Computed values

Sc4Pd5Ag (P4/mmm), (110) surface, 4.7 Å film by PET-OMat-S (machine-learned potential) -> E_surf 1.08 J/m²
W3MoCu2Al10 (P4/mmm) by optB88-vdW -> DOS within ~0.4 eV of E_F 0.179 states/eV per atom
VFe2SnPb2 (Amm2, orthorhombic) by DFT (r2SCAN) -> calculated band-gap energy 0.00 eV
NiAlGe(110) surface (F-43m, cubic), 9.9 Å film by hybrid DFT (HSE06) -> E_vac − E_F 4.70 eV
CaMn2NP(100) surface (Cmcm, orthorhombic), 3.6 Å film by DFT (PBEsol) -> magnetization M 0.83 Bohr magnetons per atom
In3GaTeSe3 (Pm, monoclinic) by r²SCAN+D3(BJ) -> V/N 29.9 Å³ per atom
Cs4BeAs2 (R-3m, rhombohedral) by DFT (r2SCAN) -> V/N 43.5 Å³ per atom
ZrTa5Ru6(001) surface (P2/m, monoclinic), 6.8 Å film by rMS-RPBEl -> DOS within ~0.2 eV of E_F 0.627 states/eV per atom